SevenNet-0 (machine-learned potential) gives Hf2Pd (I4/mmm) ((001) plane strained biaxially by +0.5%) an elastic strain energy of 0.379 meV/atom and an average in-plane stress (σ_xx + σ_yy)/2 (tensile > 0) of 0.623 GPa. MACE-MPA-0 (machine-learned potential) gives chalcopyrite-type LiPN2 (under uniaxial strain of +1% in the [100] direction) an elastic strain energy of 0.537 meV/atom and a uniaxial tensile stress (negative in compression) of 1.825 GPa. GGA-PBEsol predicts that AuIn2 (Fm-3m) (-3% biaxial strain in the (001) plane, other dimensions held) (remark: doubtful) has an elastic strain energy of 21.41 meV/atom. EAM (force field) gives Cu2Al3 (P-3m1) ((0001) plane strained biaxially by -1%) an elastic strain energy of 3.372 meV/atom and an average in-plane stress (σ_xx + σ_yy)/2 (tensile > 0) of -3.977 GPa. PBE+D3(BJ) predicts that sphalerite-type CdSe ((001) plane strained biaxially by +1.6%) has an elastic strain energy of 1.646 meV/atom and an average in-plane stress (σ_xx + σ_yy)/2 (tensile > 0) of 0.529 GPa. GGA-PBEsol predicts that Au2S (Pn-3m) ((001) plane strained biaxially by +1%) has an elastic strain energy of 0.238 meV/atom and an average in-plane stress (σ_xx + σ_yy)/2 (tensile > 0) of 0.178 GPa. CHGNet 0.3.0 (machine-learned potential) gives Li3Sb (Fm-3m) (+1.8% shear strain between [001] and [110]) an elastic strain energy of 0.249 meV/atom and a shearing stress (τ) of 0.249 GPa. GGA-PBEsol predicts that antiperovskite K3AuO (biaxially strained by -1.5% in the (001) plane, cell otherwise fixed) has an elastic strain energy of 2.383 meV/atom and an average in-plane stress (σ_xx + σ_yy)/2 (tensile > 0) of -0.905 GPa.